According to LAK, ZrCuGa [No. 194] (remark: not checked against measurements; the lattice has imaginary phonons at 295 K in one or more functionals) has a product ρλ of resistivity and mean free path (constant mean free path, along a) of 11.9 ×10⁻¹⁶ Ω m², a product ρλ of resistivity and mean free path (constant mean free path, along c) of 8.99 ×10⁻¹⁶ Ω m² and a product ρλ of resistivity and mean free path (constant mean free path, averaged over directions) of 10.8 ×10⁻¹⁶ Ω m².

At the r2SCAN+rVV10//rev-vdW-DF2 level, the SiH(ads) layer on NiSi(010) (Ni/Si-term., b < a < c) (surface cell area 1.16 nm²) (remark: not checked against measurements; a forced packing, past saturation) shows a mean formation energy per adsorbate (14.7 per nm², against SiH4(g) and H2(g)) of -0.22 eV.